Compound, Space group, experiment, Theory, Heat of formation [eV atom⁻¹]
BiPt2RbFr3Sb3, "Pm, #6", -, r²SCAN+rVV10, -0.5
TiTeF8, "P21/c, #14", -, r²SCAN+rVV10, -3.0
In3La2Li, "P6/mmm, #191", -, r²SCAN, -0.6
Zr2MgYSrN5, "R3m, #160", -, r²SCAN, -1.6
LiAg4Fe3F14, R-3m, -, r²SCAN, -2.1
Sn6ZnTi, "Aea2, #41", -, r²SCAN, 0.1
Nb4SiC2, Cmcm, -, r²SCAN, -0.7
VCuLi2O4, "Imma, #74", -, r²SCAN+U, -2.0
MgW2MoN6, P1, -, r²SCAN, -0.5
Ni2NbHf, "R3m, #160", -, r²SCAN, -0.3
Fe2CaO3, "Pmmn, #59", -, r²SCAN+U, -2.0
MoV2O5, "Cc, #9", -, r²SCAN+U, -2.3
Al2Co5Ca3Si5, "Pmm2, #25", -, r²SCAN, -0.5
Mn3N, "P-4m2, #115", "Mn3N (phase not stated): formation enthalpy -31.2 kcal/mol, or -0.338 eV/atom (298 K)", r²SCAN, 0.0
TiMoCo2Ge2, P-42c, -, r²SCAN+rVV10, -0.4
WNbGaO6, "P42nm, #102", -, r²SCAN, -2.4
Ni12Co5Y7, "P-3m1, #164", -, PBEsol, -0.3
Ga2Pt2Te5, "P-3m1, #164", -, r²SCAN+rVV10, -0.3
AgSc2O6P, "P2/m, #10", -, r²SCAN+rVV10, -2.8
Ba2SrNb2As4, P21/c, -, r²SCAN, -1.0
Na2LaTi2RuO9, P-3c1, -, r²SCAN+U, -2.7
Ir2Pd2S5, "P1, #1", -, r²SCAN+rVV10, -0.4
Mg2MoSe3, P-1, -, r²SCAN+rVV10, -1.1
Ba3Zn3Bi4, P63mc, -, r²SCAN, -0.6
HfNiY3N5, "C2/m, #12", -, r²SCAN, -1.6
Pd4TiSc3Sb4, "P-43m, #215", -, r²SCAN, -1.0
Nb4Si, "P4/nbm, #125", -, PBEsol, -0.3
W3SiN6, "P-6m2, #187", -, r²SCAN, -0.6
Fe2GeO5, "P-1, #2", -, r²SCAN+U, -1.8
CrSrF5, "P212121, #19", -, r²SCAN+U, -3.6
Sc2YGe, "Cmcm, #63", -, r²SCAN, -0.6
SnSe7, P1, -, r²SCAN+rVV10, -0.1